DFT-r2SCAN predicts that MgGe2O5 [Cmcm] has a lowest optical phonon at the zone centre (negative if imaginary) of 119.7 cm⁻¹, a mean lattice thermal conductivity at 300 K of 6.819 W/(m K) and a mean lattice thermal conductivity at 300 K with a single isotope of each element of 6.875 W/(m K).
MS-B86bl predicts that TaRuAs [F-43m] has a volume of 17.3 Å³ per atom.